Calculated properties

Q: What does MS-B86bl give for chromium molybdenum germanide (Cr3Mo3Ge2) (No. 155)?
A: The cell volume per atom is 13.4 Å³/atom.

Task: estimate the r2SCAN+D3(BJ) result for NbW3S6Te2 (No. 44).
Answer: density of states N(E) averaged over approximately E_F ± 0.4 eV 0.313 states/eV per atom